DFT results

the reaction cyclo[C(CH2CH3)CH2CH2CH2CH2CH]* → cyclo[C(CH2CH3)CH2CH2CH2CHCH]* + H* on Ru(10-11); optB88-vdW//rev-vdW-DF2 (remark: the same calculation in rev-vdW-DF2 missed its lab check); forward barrier Ea,fwd, referenced to the adsorbed reactant: 0.11 eV; apparent activation barrier, referenced to the gas-phase reactant: -1.43 eV
the reaction CHCC(C)CHCHC* → CCHCHC(C)CC* + H* on Ir(211); optB88-vdW//rev-vdW-DF2 (remark: the same calculation in rev-vdW-DF2 missed its lab check); forward barrier Ea,fwd, referenced to the adsorbed reactant: 0.97 eV
the reaction MoCp(CO)2* → Mo(CO)2* + (Cp)* on Mo(110) precovered with 11.4 O per nm², 1.75 nm² cell; r2SCAN+rVV10//rev-vdW-DF2 (remark: the same calculation in rev-vdW-DF2 missed its lab check on clean surfaces' barriers; the layer has a lower arrangement that the search missed; the barrier may be far too high, as the path may not begin at the reactant's lowest pose); forward barrier Ea,fwd, referenced to the adsorbed reactant: 4.32 eV
AlCl3* → AlCl2* + Cl* on Rh(211); optB88-vdW//rev-vdW-DF2 (remark: the same calculation in rev-vdW-DF2 missed its lab check; it probably has a faster way to split); forward barrier Ea,fwd, referenced to the adsorbed reactant: 0.02 eV; apparent activation barrier, referenced to the gas-phase reactant: -2.92 eV
reaction TiCpCl2* → TiCl2* + (Cp)* on N/Ti-terminated TiN(100); rev-vdW-DF2 (remark: this method missed its lab check; DFT didn't follow the whole path); forward barrier Ea,fwd, referenced to the adsorbed reactant: 1.23 eV
cyclo[CCCH2CCHCHCHCH]* → cyclo[CCCH2CCCHCHCH]* + H* on Al/Ir-terminated IrAl(110); RPBE//rev-vdW-DF2; forward barrier Ea,fwd, referenced to the adsorbed reactant: 0.82 eV
reaction Ni(Me-amd)* → Ni(CH3NC(CH3)NCH2)* + H* on Ni/Si-terminated NiSi(111), Me-amd: N,N'-dimethylacetamidinate; optB88-vdW//rev-vdW-DF2 (remark: the same calculation in rev-vdW-DF2 missed its lab check; the barrier may be too low, as DFT didn't follow the whole path); forward barrier Ea,fwd, referenced to the adsorbed reactant: 1.43 eV
reaction ScHCp2* → ScCp2* + H* on Al/Sc-terminated Al3Sc(111); rev-vdW-DF2 (remark: this method missed its lab check); forward barrier Ea,fwd, referenced to the adsorbed reactant: 0.17 eV